Calculated properties

| formula | symmetry | case | functional | remark | result |
|---|---|---|---|---|---|
| Fe$_{3}$Te$_{8}$ | R-3, No. 148 | chromium-on-iron substitution, on 1 of 9 sublattice sites | DFT (PBEsol) | - | density of states within about 0.4 eV of the Fermi energy 0.700 states/eV per atom; spin polarisation of the electronic states near the Fermi level -26.91 %; total spin magnetic moment of the cell 7.139 μ_B; maximum site-projected spin moment 2.756 μ_B |
| Ba$_{4}$SeTe$_{3}$ | Cmmm, No. 65 | neutral missing tellurium atom (site 2 of 2), 32-atom simulation cell | vdW-DF2 | doubtful | calculated widest DOS gap near the Fermi level E$_{F}$ 1.855 eV |
| tristrontium dibismuthide | P-3m1, No. 164 | germanium-on-bismuth substitution, on 1 of 12 sublattice sites | DFT (r2SCAN) | - | total spin magnetic moment of the cell 0.992 μ_B; maximum site-projected spin moment 0.399 μ_B |
| EuMg$_{2}$ | P6$_{3}$/mmc, No. 194 | (10-10) surface, film thickness 5.4 Å | hybrid DFT (HSE06) | - | density of states within about 0.2 eV of the Fermi energy 0.725 states/eV per atom; spin polarisation of the electronic states near the Fermi level 5.97 %; maximum site-projected spin moment 7.121 μ_B |
| In3Al4P4Sb3 | R3m | neutral Sb vacancy (site 2 of 3), 42-atom cell | DFT (PBEsol) | - | density of states within about 0.4 eV of the Fermi energy 0.132 states/eV per atom |
| GeNi$_{6}$Si | Fm-3m, No. 225 | - | PBEsol+DMFT | - | highest long-lived on-site d-electron moment in the paramagnetic (PM) phase 0.080 μ_B; largest instantaneous d-shell magnetic moment 1.004 μ_B; mass enhancement factor 1.518 |
| Co$_{2}$MnTa | Fm-3m, No. 225 | - | hybrid DFT (HSE06) | - | magnetic moment 1.5 μB per atom |
| Zr2TiGa2 | P4/mbm | (100) surface, 3.5 Å film | r²SCAN+SOC | - | surface energy per unit area 2.2 J/m2 |
| Cl$_{6}$MgMnRb | C2, No. 5 | - | SevenNet-0 (machine-learned potential) | doubtful; without LO-TO splitting | highest optical phonon frequency at Γ 280 1/cm |
| Ga$_{4}$NP$_{3}$ | Cm, No. 8 | sulfur-on-phosphorus substitution (site 6 of 6), on 1 of 12 sublattice sites | DFT (LDA) | - | calculated widest DOS gap near the Fermi level E$_{F}$ 0.568 eV; calculated E$_{gap}$ (HOMO-LUMO) 0.000 eV |
| HfV3In2C2 | P3m1 | (11-20) surface, 6.1 Å film | r²SCAN+rVV10 | - | E$_{vac}$ − E$_{F}$ 3.8 eV |
| MnPt$_{9}$Sn$_{2}$ | P4/mmm, No. 123 | neutral missing platinum atom (site 1 of 4), 24-atom supercell, referenced to the pure elements | DFT (r2SCAN) | - | E$_{form}$ 2.1 eV |
| Cu$_{2}$Ga$_{3}$Zr$_{2}$ | P2$_{1}$/m, No. 11 | neutral zirconium self-interstitial, 28-atom simulation cell | hybrid DFT (HSE06) | - | density of states within about 0.4 eV of the Fermi energy 0.302 states/eV per atom |
| FLi$_{3}$Te | Pm-3m, No. 221 | - | WC | - | longitudinal sound speed in the polycrystalline material 4.939 km s⁻¹; S-wave velocity of the polycrystalline material 3.052 km s⁻¹; Debye temperature from elastic wave velocities 408.7 K |
| Ta4MoC4 | I4/m | (100) surface, 6.9 Å film | hybrid DFT (HSE06) | - | calculated band gap 0.0 eV |
| Co4CuGa5 | P4/mmm | - | DFT (PBEsol) | - | lowest optical-branch frequency at the BZ center (negative for an imaginary mode) 70.13 1/cm |